Calculated properties

## Au2Cr3Si6 (Immm)
r²SCAN results
average volume per atom: 12.9 Å³ per atom

## KVO2 (C2/m)
r2SCAN+U results
average volume per atom: 12.4 Å³ per atom